Computed values

[r2SCAN+SOC] Ba2YPdO6 (Fm-3m), La substituting for Y, 1 in 4: ΔE_sub = 1.10 eV